DFT results

## In₀.₄₃₇₅Ga₀.₅₆₂₅As/InP heterojunction on In₀.₃₇₅Al₀.₆₂₅As(001)
HSE06 with spin–orbit coupling results
CBM of the second layer relative to the first layer: 0.272 eV
VBM of the first layer relative to the second layer: 0.416 eV
calculated bandgap of the first layer: 0.719 eV
calculated bandgap of the second layer: 1.41 eV

## In₀.₃₇₅Ga₀.₆₂₅As/In₀.₁₈₇₅Al₀.₈₁₂₅As heterojunction on In₀.₂₅Ga₀.₇₅As(001)
HSE06 with spin–orbit coupling results
CBM of the second layer relative to the first layer: 0.672 eV
VBM of the first layer relative to the second layer: 0.506 eV
calculated bandgap of the first layer: 0.770 eV
calculated bandgap of the second layer: 1.95 eV

## β-In0.25Ga1.75O3/β-Al0.25In0.5Ga1.25O3 on β-Al0.25In0.5Ga1.25O3(−201)
a dielectric-dependent hybrid with spin–orbit coupling results
CBM of the second layer relative to the first layer: 0.136 eV
calculated bandgap of the first layer: 4.60 eV
calculated bandgap of the second layer: 4.55 eV

## Si₀.₉₆₈₇₅Ge₀.₀₃₁₂₅/Si heterojunction on Si₀.₇₁₈₇₅Ge₀.₂₈₁₂₅(110)
HSE06 with spin–orbit coupling results
CBM of the second layer relative to the first layer: -0.0171 eV
VBM of the first layer relative to the second layer: 0.0136 eV
calculated bandgap of the first layer: 1.05 eV
calculated bandgap of the second layer: 1.04 eV

## Al₀.₃₇₅Ga₀.₆₂₅N/In₀.₃₇₅Ga₀.₆₂₅N heterojunction on In₀.₁₂₅Ga₀.₈₇₅N(0001)
HSE06 with spin–orbit coupling results
CBM of the second layer relative to the first layer: -1.28 eV
calculated bandgap of the first layer: 3.64 eV
calculated bandgap of the second layer: 1.87 eV

## In0.5625Al0.125Ga0.3125As/In0.5625Al0.4375As on InP(001)
HSE06 with spin–orbit coupling results
CBM of the second layer relative to the first layer: 0.352 eV
VBM of the first layer relative to the second layer: 0.171 eV
calculated bandgap of the first layer: 0.771 eV
calculated bandgap of the second layer: 1.29 eV

## CdS₀.₅₆₂₅Te₀.₄₃₇₅/Zn₀.₈₇₅Cd₀.₁₂₅Se₀.₁₂₅Te₀.₈₇₅ heterojunction on ZnTe(001)
HSE06 with spin–orbit coupling results
CBM of the second layer relative to the first layer: 0.858 eV
VBM of the first layer relative to the second layer: -0.391 eV
calculated bandgap of the first layer: 1.29 eV
calculated bandgap of the second layer: 1.76 eV

## Si0.28125Ge0.71875/Si on Si0.5Ge0.5(001)
HSE06 with spin–orbit coupling results
CBM of the second layer relative to the first layer: -0.572 eV
VBM of the first layer relative to the second layer: 0.495 eV
calculated bandgap of the first layer: 0.870 eV
calculated bandgap of the second layer: 0.793 eV